We ran r2SCAN meta-GGA on Ca<sub>2</sub>AuBi [Fm-3m, #225] ((001) biaxial strain, ε = -1.5%) and found that its minimum optical phonon frequency ω<sub>min</sub> at the Γ point (imaginary modes negative) is 35.32 1/cm.